DFT results

Calculations on WCrCN(11-20) (P3m1) (4.2 Å slab) with PBEsol+DMFT yield a largest lasting moment of a d shell in the paramagnet of 0.885 μB, a largest instantaneous moment of a d shell of 2.144 μB and a mass enhancement of the quasiparticles of 1.592. With PBEsol+DMFT, we obtain for Ga₂V₂Nb(0 0 1) (C2/m) (14.5 Å slab) a largest lasting moment of a d shell in the paramagnet of 1.315 μB, a largest instantaneous moment of a d shell of 2.332 μB and a mass enhancement of the quasiparticles of 1.736. Calculations on Ca substituting for Mg in SrMg2Rh2 (I4/mmm) (25% Ca) with PBEsol+DMFT yield a largest lasting moment of a d shell in the paramagnet of 0.046 μB and a largest instantaneous moment of a d shell of 0.951 μB. Calculations on V₂NiS₄(0 1 0) (C2/m) (4.8 Å slab) with PBEsol+DMFT yield a largest lasting moment of a d shell in the paramagnet of 0.773 μB, a largest instantaneous moment of a d shell of 1.980 μB and a mass enhancement of the quasiparticles of 1.599. With PBEsol+DMFT, we obtain for Si substituting for As (9-fold site) in CaPd6As4 (P-6m2) (1 in 12) a largest lasting moment of a d shell in the paramagnet of 0.029 μB and a largest instantaneous moment of a d shell of 0.779 μB. With PBEsol+DMFT, we obtain for the point defect Ge_{Pt} in L12 Pt₃Cr (8.33% Ge substitution) a largest lasting moment of a d shell in the paramagnet of 3.456 μB and a largest instantaneous moment of a d shell of 3.712 μB. With PBEsol+DMFT, we obtain for As substituting for Mn in MnGa4 (R-3m) (1 in 6) a largest lasting moment of a d shell in the paramagnet of 0.505 μB and a largest instantaneous moment of a d shell of 2.036 μB. Calculations on the point defect Ta_{Cr} in AuCrSe₄ (P2/m) (1 out of 4) with PBEsol+DMFT yield a largest lasting moment of a d shell in the paramagnet of 3.236 μB and a largest instantaneous moment of a d shell of 3.455 μB. Calculations on Mn₃N (P-6m2) with PBEsol+DMFT yield a largest lasting moment of a d shell in the paramagnet of 0.354 μB, a largest instantaneous moment of a d shell of 2.130 μB and a mass enhancement of the quasiparticles of 1.479. With PBEsol+DMFT, we obtain for CuPdV₃(1 1 0) (I4mm) (4.2 Å slab) a largest lasting moment of a d shell in the paramagnet of 0.537 μB, a largest instantaneous moment of a d shell of 2.070 μB and a mass enhancement of the quasiparticles of 1.455. Calculations on the point defect Ni_{Zn} in chalcopyrite ZnGeAs₂ (I-42d) (10% Ni substitution) with PBEsol+DMFT yield a largest lasting moment of a d shell in the paramagnet of 0.354 μB and a largest instantaneous moment of a d shell of 0.982 μB. Calculations on AgNiSc₂(1 1 0) (P4/mmm) (4.5 Å slab) with PBEsol+DMFT yield a largest lasting moment of a d shell in the paramagnet of 0.000 μB, a largest instantaneous moment of a d shell of 1.020 μB and a mass enhancement of the quasiparticles of 1.023.